Computed values

BEEF-vdW gives Y2TeSe (R3m) (+1.5% uniaxial strain along [11-20]) a density of states within about 0.2 eV of the Fermi energy of 0.211 states/eV per atom, a strain-induced change in total energy of 1.324 meV per atom and a uniaxial stress (+ tensile, − compressive) of 1.080 GPa.